Simulation summary

MACE-MPA-0 (machine-learned potential) gives Ga6SbBi5 (Pmm2) (remark: without LO-TO splitting) a highest zone-center phonon frequency of 184 cm⁻¹. SevenNet-0 (machine-learned potential) gives BiFeSc₂O₆ (R3, rhombohedral) (remark: without LO-TO splitting) a highest zone-center phonon frequency of 609 cm⁻¹. PBE+D3(BJ) predicts that GeSSe (P3m1, trigonal) has a formation energy of -0.23 eV per atom. r²SCAN predicts that lutetium pyrosilicate (Fd3̄m, cubic) has a mean electron effective mass of 1.22 electron masses. PW91 predicts that Pb2CdSeTe2 (I4mm) (+3% biaxial strain in the (001) plane, other dimensions held) (remark: doubtful) has a density of states within about 0.2 eV of the Fermi level of 0.048 states/eV per atom. LDA gives GaScYN₃ (P3m1, trigonal) (lattice fixed to that of YScInN₃) a lowest optical phonon at the zone centre (negative if imaginary) of 13.49 cm⁻¹ and a mean electronic relative permittivity of 9.997. PBE predicts that Zn2SSe (P3m1) (at 1 GPa) has a lattice constant a of 3.928 Å, a lattice constant c of 12.87 Å, a density of 4.669 g/cm³, a mean distance to the nearest neighbour of 2.386 Å, a shortest distance from Se to its first shell of neighbours of 2.435 Å and a longest distance from Se to its first shell of neighbours of 2.474 Å. PBE gives Ti₂HfC₃ (C2/m, monoclinic) (uniaxial strain ∥ [100]: -2%) a lattice constant a of 10.22 Å, a lattice constant b of 3.169 Å, a lattice constant c of 8.905 Å, a density of 7.856 g/cm³, a mean distance to the nearest neighbour of 2.182 Å and a shortest distance from Ti to its first shell of neighbours of 2.144 Å.